Calculated properties

DFT-PBE run on Hg2Cd2K3CsSb4 in #10, 2 + 2 superlattice finished: avg. distance from Hg to its 3 NNs = 2.835 angstrom, avg. distance from Cd to its 3 NNs = 2.834 angstrom